Calculated properties

crystal	symmetry	functional	result
La₈CoPd₂	C2/m, #12	r2SCAN meta-GGA	n(Pd 4d) per atom summed over filled states 9.2; band center ε_4d − EF of occupied Pd states -3.54 eV
Zr2Ni2Zn3	C2/m	r2SCAN meta-GGA	n(Zr 4d) per atom summed over filled states 3.4; band center ε_4d − EF of occupied Zr states -2.15 eV; n(Ni 3d) per atom summed over filled states 8.9; band center ε_3d − EF of occupied Ni states -2.32 eV; n(Zn 3d) per atom summed over filled states 9.9; band center ε_3d − EF of occupied Zn states -7.46 eV
C₈H₈Br₂O	P2₁, #4	r²SCAN+rVV10	n(Br 4p) per atom summed over filled states 5.0; normalized first moment of the occupied Br 4p projected density of states about the VBM -2.72 eV
Sr₂AgGa₃	Pmm2, #25	r2SCAN meta-GGA	n(Ag 4d) per atom summed over filled states 9.8; band center ε_4d − EF of occupied Ag states -5.10 eV; n(Ga 4s) per atom summed over filled states 1.3; band center ε_4s − EF of occupied Ga states -6.25 eV; n(Ga 4p) per atom summed over filled states 2.7; band center ε_4p − EF of occupied Ga states -1.97 eV
C21H15NO8	P1	r²SCAN+rVV10	n(N 2p) per atom summed over filled states 3.5; normalized first moment of the occupied N 2p projected density of states about the VBM -6.68 eV
Ba₂AuAs	Fm3̄m, #225	r²SCAN+rVV10	n(As 4p) per atom summed over filled states 4.8; normalized first moment of the occupied As 4p projected density of states about the VBM -1.02 eV
Ti₈Co₂PdSb₄	I4̄2m, #121	r2SCAN meta-GGA	n(Sb 5s) per atom summed over filled states 1.6; band center ε_5s − EF of occupied Sb states -10.30 eV; n(Sb 5p) per atom summed over filled states 3.8; band center ε_5p − EF of occupied Sb states -3.64 eV
Rh₃PdSn₄	Pm, #6	r2SCAN meta-GGA	n(Sn 5p) per atom summed over filled states 2.4; band center ε_5p − EF of occupied Sn states -3.28 eV
C₁₁H₁₁NO₃S₂	P1̄, #2	r²SCAN+rVV10	n(N 2p) per atom summed over filled states 1.8; normalized first moment of the occupied N 2p projected density of states about the VBM -8.25 eV; n(S 3p) per atom summed over filled states 3.8; normalized first moment of the occupied S 3p projected density of states about the VBM -2.83 eV
CaLaY₂Sb₄	P2/m, #10	r²SCAN+rVV10	n(La 5d) per atom summed over filled states 2.0; n(La 4f) per atom summed over filled states 0.2; band center ε_4f − EF of occupied La states -0.85 eV; n(Y 4d) per atom summed over filled states 1.9; n(Sb 5s) per atom summed over filled states 1.6; band center ε_5s − EF of occupied Sb states -8.28 eV
RhCuAuIn	Pmmm, #47	r2SCAN meta-GGA	n(Rh 4d) per atom summed over filled states 8.6; band center ε_4d − EF of occupied Rh states -2.05 eV; n(Cu 3d) per atom summed over filled states 9.8; band center ε_3d − EF of occupied Cu states -2.61 eV; n(Au 5d) per atom summed over filled states 9.6; band center ε_5d − EF of occupied Au states -5.02 eV
PtZr₆Br₁₅	Im3̄m, #229	r²SCAN+rVV10	n(Pt 5d) per atom summed over filled states 8.6; band center ε_5d − EF of occupied Pt states -5.56 eV; n(Zr 4d) per atom summed over filled states 2.6; band center ε_4d − EF of occupied Zr states -4.33 eV; n(Br 4p) per atom summed over filled states 5.3; band center ε_4p − EF of occupied Br states -4.99 eV
Nb₈C₂N	C2/m, #12	r2SCAN meta-GGA	n(Nb 4d) per atom summed over filled states 4.0; band center ε_4d − EF of occupied Nb states -2.45 eV; n(C 2p) per atom summed over filled states 3.2; band center ε_2p − EF of occupied C states -4.18 eV; n(N 2p) per atom summed over filled states 4.0; band center ε_2p − EF of occupied N states -5.96 eV
ScPdPtGa	F4̄3m, #216	r2SCAN meta-GGA	n(Sc 3d) per atom summed over filled states 1.8; band center ε_3d − EF of occupied Sc states -3.07 eV; n(Pd 4d) per atom summed over filled states 9.3; band center ε_4d − EF of occupied Pd states -3.51 eV; n(Pt 5d) per atom summed over filled states 9.0; band center ε_5d − EF of occupied Pt states -3.78 eV
Cd₃Sc₂Ge₃O₁₂ garnet	-	r2SCAN meta-GGA	n(Cd 4d) per atom summed over filled states 10; normalized first moment of the occupied Cd 4d projected density of states about the VBM -6.02 eV; n(Sc 3d) per atom summed over filled states 1.2; normalized first moment of the occupied Sc 3d projected density of states about the VBM -2.68 eV; n(Ge 4s) per atom summed over filled states 0.5; normalized first moment of the occupied Ge 4s projected density of states about the VBM -6.55 eV
MgZn₂Al	P4/mmm, #123	r2SCAN meta-GGA	n(Zn 3d) per atom summed over filled states 10; band center ε_3d − EF of occupied Zn states -7.78 eV; n(Al 3p) per atom summed over filled states 3.3; band center ε_3p − EF of occupied Al states -3.54 eV
ZrPd3In2	P4/mmm	r2SCAN meta-GGA	n(In 5p) per atom summed over filled states 2.1; band center ε_5p − EF of occupied In states -3.51 eV
YScPd₄Al₂	P6̄m2, #187	r2SCAN meta-GGA	n(Y 4d) per atom summed over filled states 1.9; band center ε_4d − EF of occupied Y states -2.49 eV; n(Sc 3d) per atom summed over filled states 1.7; band center ε_3d − EF of occupied Sc states -2.28 eV; n(Pd 4d) per atom summed over filled states 9.3; band center ε_4d − EF of occupied Pd states -3.58 eV
CrTa₃S₆	P6₃22, #182	r2SCAN meta-GGA	n(Cr 3d) per atom summed over filled states 4.8; band center ε_3d − EF of occupied Cr states -3.18 eV; n(Ta 5d) per atom summed over filled states 4.0; n(S 3p) per atom summed over filled states 4.5; band center ε_3p − EF of occupied S states -4.67 eV
Y₁₂Ni₆In	Im3̄, #204	r2SCAN meta-GGA	n(In 5p) per atom summed over filled states 2.7; band center ε_5p − EF of occupied In states -1.46 eV
LaNi₂Sn₂	I4/mmm, #139	r2SCAN meta-GGA	n(La 5d) per atom summed over filled states 2.2; band center ε_5d − EF of occupied La states -2.18 eV; n(La 4f) per atom summed over filled states 0.2; band center ε_4f − EF of occupied La states -1.66 eV; n(Ni 3d) per atom summed over filled states 8.9; band center ε_3d − EF of occupied Ni states -1.63 eV
NaAg₂Br₂Cl	Cmc2₁, #36	r²SCAN+rVV10	n(Ag 4d) per atom summed over filled states 9.9; normalized first moment of the occupied Ag 4d projected density of states about the VBM -1.99 eV; n(Br 4p) per atom summed over filled states 5.6; normalized first moment of the occupied Br 4p projected density of states about the VBM -2.41 eV; n(Cl 3p) per atom summed over filled states 5.7; normalized first moment of the occupied Cl 3p projected density of states about the VBM -2.85 eV
CsIn₂MoF₈	P1̄, #2	r²SCAN+U	n(Mo 4d) per atom summed over filled states 3.8; normalized first moment of the occupied Mo 4d projected density of states about the VBM -2.37 eV; n(F 2p) per atom summed over filled states 5.6; normalized first moment of the occupied F 2p projected density of states about the VBM -3.91 eV
PaPu₄O₁₀	I4/m, #87	r²SCAN+U	n(Pu 5f) per atom summed over filled states 4.8; band center ε_5f − EF of occupied Pu states -2.54 eV; n(O 2p) per atom summed over filled states 4.7; band center ε_2p − EF of occupied O states -4.43 eV